DFT results

crystal; space group; case; method; remark; result
Fr4K2ICl5; P-3m1; at 2 GPa; PBEsol; -; hole conductivity effective mass (directional harmonic mean) 1.465 m0
ordered W0.75Mo0.25O3; Pmmm, No. 47; -; r2SCAN+rVV10; doubtful; hole conductivity effective mass (directional harmonic mean) 1.690 m0
Si2HCl5; P21/c; at 0.5 GPa; r2SCAN+D3(BJ); -; hole conductivity effective mass (directional harmonic mean) 2.637 m0
C8H20AuF6N4P; C2/m, No. 12; at p = 2 GPa; r2SCAN+D3(BJ); doubtful; hole conductivity effective mass (directional harmonic mean) 2.896 m0
ordered GeSe0.5Te0.5; Pmn2_1, No. 31; (010) biaxial strain, ε = -1.2%; LDA; doubtful: the gap is so narrow that the bands may be inverted; hole conductivity effective mass (directional harmonic mean) 0.183 m0
AlRbP; C2/m, No. 12; under uniaxial strain of +1.6% in the [010] direction; TASK; -; hole conductivity effective mass (directional harmonic mean) 0.547 m0
Ga2TeSe2; P1, No. 1; (001) biaxial strain, ε = -2.4%; r²SCAN; -; "hole conductivity effective mass (directional harmonic mean) 0.336 m0; total energy per atom referenced to zero strain 8.869 meV atom⁻¹; average in-plane normal stress (+ tensile, − compressive) -2.177 GPa"
CrO (chromium(II) oxide); P4_2/mmc, No. 131; (001) biaxial strain, ε = -0.8%; TASK; doubtful; hole conductivity effective mass (directional harmonic mean) 2.921 m0
TiMn2ZnO6; R3, No. 146; (0001) biaxial strain, ε = -0.75%; r²SCAN; doubtful; hole conductivity effective mass (directional harmonic mean) 2.582 m0
Mg2CdHg2Te5; C2221; -; MGGAC; -; hole conductivity effective mass (directional harmonic mean) 0.349 m0
cubic double perovskite strontium aluminum niobate; -; +3% biaxial strain in (001), no Poisson relaxation; PBEsol; doubtful; hole conductivity effective mass (directional harmonic mean) 1.197 m0
rocksalt aluminum nitride; -; under uniaxial strain of -1% in the [110] direction; r²SCAN; -; "hole conductivity effective mass (directional harmonic mean) 0.590 m0; total energy per atom referenced to zero strain 1.636 meV atom⁻¹; stress along the uniaxial loading direction (positive for tension) -6.130 GPa"
NbTaO5; Pm, No. 6; (001) biaxial strain, ε = +2.4%; LDA; doubtful; hole conductivity effective mass (directional harmonic mean) 2.158 m0
HfSeBr2; R3m, No. 160; -; PBEsol; doubtful: it relaxed to a cell whose proportions differ from the given one's by over 8%; "hole conductivity effective mass (directional harmonic mean) 1.475 m0; Voigt–Reuss–Hill shear modulus 8.60 GPa; modulus of elasticity (Hill average) 22.49 GPa; C11 54.28 GPa; C12 39.00 GPa"
MgGeO3; P21/m; at 4 GPa; r2SCAN+D3(BJ); doubtful; hole conductivity effective mass (directional harmonic mean) 4.395 m0
Y2SnTe4; Cm; at 1.5 GPa; GLLB-SC; -; hole conductivity effective mass (directional harmonic mean) 0.649 m0
Ga3AlAg4Te8; C2, No. 5; -; OFR2; -; hole conductivity effective mass (directional harmonic mean) 0.176 m0
Mg3BN3 (magnesium boron nitride); P4/mmm, No. 123; -; vdW-DF2; doubtful; hole conductivity effective mass (directional harmonic mean) 1.141 m0
CaC2 (calcium carbide); I4/mmm, No. 139; -; PBEsol; -; hole conductivity effective mass (directional harmonic mean) 2.456 m0
Al2InN3; Amm2, No. 38; -; PBEsol; -; hole conductivity effective mass (directional harmonic mean) 0.805 m0
CsPCl6; F-43m, No. 216; -; MS-B86bl; doubtful; hole conductivity effective mass (directional harmonic mean) 6.101 m0
CdCuNaS2; P3m1, No. 156; at p = 6 GPa; HSE06; doubtful; hole conductivity effective mass (directional harmonic mean) 0.425 m0
SiGe; P-6m2; -; PBEsol; -; hole conductivity effective mass (directional harmonic mean) 0.174 m0
PbHgBeSe4; I-4, No. 82; -; r²SCAN; -; "hole conductivity effective mass (directional harmonic mean) 0.143 m0; Voigt–Reuss–Hill shear modulus 16.46 GPa; modulus of elasticity (Hill average) 42.83 GPa; C11 49.18 GPa; C12 24.01 GPa"
SnGe2SiO8; Cmmm, No. 65; under uniaxial strain of +0.8% in the [010] direction; mBJ; -; hole conductivity effective mass (directional harmonic mean) 1.797 m0
HgRb2Se2; C2/m, No. 12; constrained to the Cs2HgSe2 lattice; optPBE-vdW; doubtful: a control may not isolate what it is meant to, or may not be quite as described; hole conductivity effective mass (directional harmonic mean) 1.215 m0
Rb2GeSe2O8; R-3m, No. 166; -; revTPSS; -; hole conductivity effective mass (directional harmonic mean) 2.390 m0
Sb2S2Se; R-3m, No. 166; -; LDA; doubtful; hole conductivity effective mass (directional harmonic mean) 0.390 m0
AlGa2N3; P-3m1; -; rev-vdW-DF2; -; hole conductivity effective mass (directional harmonic mean) 2.180 m0
cubic perovskite strontium stannate; -; (111) biaxial strain, ε = +1.5%; BLYP+D3(BJ); doubtful: the gap is so narrow that the bands may be inverted; hole conductivity effective mass (directional harmonic mean) 1.183 m0
AlNa2H5; P4/mmm, No. 123; +3.6% biaxial strain in (110), no Poisson relaxation; EV93; -; "hole conductivity effective mass (directional harmonic mean) 1.214 m0; 50th-percentile optical transition energy 7.395 eV"
Si2H7NS; Cc; +1.5% biaxial strain in the (001) plane; LDA; doubtful; hole conductivity effective mass (directional harmonic mean) 1.764 m0